| compound | space group | system | theory | result |
|---|---|---|---|---|
| (110) Cd2SeTe surface | No. 122 | 8.9 Å thin film | DFT-HSE06 | ⟨d_NN⟩ 2.661 Å; film thickness measured between the outermost atomic centers 7.278 Å; minimum atomic pair distance r_min 2.591 Å |
| CsCuF3 | P4/mbm | (101) surface, 6.7 Å film | DFT-r2SCAN | ⟨d_NN⟩ 2.086 Å; film thickness measured between the outermost atomic centers 6.330 Å; minimum atomic pair distance r_min 1.799 Å |
| (100) Sr2TiO3F2 surface | No. 129 | 9.4 Å thin film | DFT-HSE06 | ⟨d_NN⟩ 2.116 Å; film thickness measured between the outermost atomic centers 9.494 Å; minimum atomic pair distance r_min 1.697 Å |
| (311) face-centered cubic silver surface | - | 9.8 Å thin film | DFT-r2SCAN | ⟨d_NN⟩ 2.836 Å; film thickness measured between the outermost atomic centers 8.432 Å; minimum atomic pair distance r_min 2.821 Å |
| RuCoPbO6 | P312 | (11-20) surface, 5.0 Å film | DFT-r2SCAN | ⟨d_NN⟩ 1.843 Å; film thickness measured between the outermost atomic centers 6.408 Å; minimum atomic pair distance r_min 1.647 Å |
| (001) Ir8Rh2Co surface | No. 12 | 5.8 Å thin film | DFT-r2SCAN | ⟨d_NN⟩ 2.585 Å; film thickness measured between the outermost atomic centers 4.927 Å; minimum atomic pair distance r_min 2.509 Å |
| (001) SrMg6La5 surface | No. 71 | 8.4 Å thin film | DFT-r2SCAN | ⟨d_NN⟩ 3.404 Å; film thickness measured between the outermost atomic centers 5.621 Å; minimum atomic pair distance r_min 3.373 Å |
| Au3Ag2Sn3 | P63/mcm | (10-11) surface, 11.2 Å film | DFT-PBEsol | ⟨d_NN⟩ 2.761 Å; film thickness measured between the outermost atomic centers 10.99 Å; minimum atomic pair distance r_min 2.671 Å |
| Ga2SeS | No. 6 | ultrathin sheet, 1L | r²SCAN+D3(BJ) | ⟨d_NN⟩ 2.362 Å; vertical height h between the lowest and highest atoms 4.825 Å; cell length a 3.668 Å; unit cell dimension b 6.343 Å |
| Sc2InS | - | slab model of the (11-20) surface, ~9 Å thick, indexed on the ordered crystal's axes, outermost S replaced by Se | DFT-PBEsol | ⟨d_NN⟩ 2.596 Å; vertical height h between the lowest and highest atoms 7.858 Å; nearest-neighbour separation between a substitutional atom and the host film 2.605 Å |
| (11-20) SrRhO6At surface | No. 149 | 5.4 Å thin film | DFT-HSE06 | ⟨d_NN⟩ 1.930 Å; film thickness measured between the outermost atomic centers 4.281 Å; minimum atomic pair distance r_min 1.760 Å |
| (010) Ba4SbS2 surface | No. 63 | 14.6 Å thin film | DFT-r2SCAN | ⟨d_NN⟩ 3.109 Å; film thickness measured between the outermost atomic centers 14.12 Å; minimum atomic pair distance r_min 2.947 Å |
| Ti3Co2Cu3 | P-62m | (10-10) surface, 5.6 Å film | DFT-r2SCAN | ⟨d_NN⟩ 2.418 Å; film thickness measured between the outermost atomic centers 4.258 Å; minimum atomic pair distance r_min 2.322 Å |
| (110) Mg4La2PtAg surface | No. 38 | 5.8 Å thin film | DFT-r2SCAN | ⟨d_NN⟩ 2.781 Å; film thickness measured between the outermost atomic centers 5.614 Å; minimum atomic pair distance r_min 2.581 Å |
| TiRhAs | P-62m | (10-10) surface, 5.6 Å film | DFT-r2SCAN | ⟨d_NN⟩ 2.525 Å; film thickness measured between the outermost atomic centers 3.955 Å; minimum atomic pair distance r_min 2.442 Å |
| (101) Mg4GaSn surface | No. 123 | 11.4 Å thin film | DFT-r2SCAN | ⟨d_NN⟩ 2.790 Å; film thickness measured between the outermost atomic centers 9.132 Å; minimum atomic pair distance r_min 2.720 Å |
| (110) HfPtCuIn surface | No. 216 | 4.6 Å thin film | DFT-r2SCAN | ⟨d_NN⟩ 2.725 Å; film thickness measured between the outermost atomic centers 3.034 Å; minimum atomic pair distance r_min 2.628 Å |
| Na2CN2 | C2/m | (010) surface, 4.9 Å film | DFT-HSE06 | ⟨d_NN⟩ 1.682 Å; film thickness measured between the outermost atomic centers 2.533 Å; minimum atomic pair distance r_min 1.231 Å |
| (11-20) InSiO3 surface | No. 162 | 9.5 Å thin film | DFT-HSE06 | ⟨d_NN⟩ 1.792 Å; film thickness measured between the outermost atomic centers 9.010 Å; minimum atomic pair distance r_min 1.610 Å |
| (110) ZrAg5 surface | No. 123 | 8.3 Å thin film | DFT-r2SCAN | ⟨d_NN⟩ 2.870 Å; film thickness measured between the outermost atomic centers 6.235 Å; minimum atomic pair distance r_min 2.842 Å |
| (010) Al4PAsSb2 surface | No. 8 | 10.4 Å thin film | DFT-HSE06 | ⟨d_NN⟩ 2.448 Å; film thickness measured between the outermost atomic centers 9.068 Å; minimum atomic pair distance r_min 2.317 Å |
| TiCuGeSi | P4/nmm | (100) surface, 7.2 Å film | DFT-r2SCAN | ⟨d_NN⟩ 2.499 Å; film thickness measured between the outermost atomic centers 5.902 Å; minimum atomic pair distance r_min 2.443 Å |
| (100) famatinite-type InGa3N4 surface | - | 11.6 Å thin film | DFT-HSE06 | ⟨d_NN⟩ 1.901 Å; film thickness measured between the outermost atomic centers 10.85 Å; minimum atomic pair distance r_min 1.211 Å |
| (100) Hf8Sn surface | No. 139 | 14.2 Å thin film | DFT-PBEsol | ⟨d_NN⟩ 3.034 Å; film thickness measured between the outermost atomic centers 12.38 Å; minimum atomic pair distance r_min 2.961 Å |